First-principles data

With r²SCAN+rVV10, we obtain for monoclinic Zn₂BiLi₃O₆ (C2/m) a formation energy per atom of -1.69 eV per atom.